Computed values

LaCuPBr [R-3m, rhombohedral]
functional: r²SCAN+rVV10
Br quadrupolar coupling constant CQ (absolute value): 6.45 MHz
maximum bromine nuclear quadrupole resonance (NQR) frequency: 3.23 MHz